LDA predicts that MoPtSe<sub>4</sub> (P3m1) (remark: doubtful) has a density of states within about 0.2 eV of the Fermi energy of 0.233 states/eV per atom. BLYP gives ZrHfSi2 (P21/m) a density of states within about 0.2 eV of the Fermi energy of 0.239 states/eV per atom. GGA-PBE predicts that Al<sub>6</sub>NiCoRu (P3m1) (using the RuCoNiSi<sub>6</sub> cell parameters) has a density of states within about 0.2 eV of the Fermi energy of 0.457 states/eV per atom. r²SCAN gives WAs<sub>2</sub> (C2/m) ((010) biaxial strain, ε = -1.6%) a density of states within about 0.2 eV of the Fermi energy of 0.383 states/eV per atom.